Calculated properties

LDA predicts that a neutral Ni antisite on the Al site in hexagonal LaNi2Al3 (P6/mmm, #191) (36-atom cell, from the pure elements) (remark: doubtful: it includes the strain energy of another functional's geometry) has an E_form of 0.85 eV.

HSE06 gives a Sn-on-Al substitution in cubic ScAgZnAl (F-43m, #216) (1 in 8) (remark: doubtful: it includes the strain energy of another functional's geometry) a ΔE_sub of 0.56 eV.

PET-OMat-S (machine-learned potential) gives a Sb-on-Se substitution (site 3 of 3) in monoclinic BaSe3 (Pc, #7) (1 in 24) a ΔE_sub of 0.86 eV.

LDA gives orthorhombic SrZn3(100) surface (Pmmn, #59) (10.7 Å film) a workfunction of 3.68 eV.